1. gaseous RhH3⁺, doublet, rearranged, cation of: rhodium trihydride: ωB97X-D3(BJ) Hirshfeld charge on the Rh atom 0.78 e, least positive Hirshfeld charge on one H atom 0.04 e, most positive Hirshfeld charge on one H atom 0.09 e, Hirshfeld spin population on the Rh atom 0.99, lowest Hirshfeld spin population on one H atom -0.02, highest Hirshfeld spin population on one H atom 0.01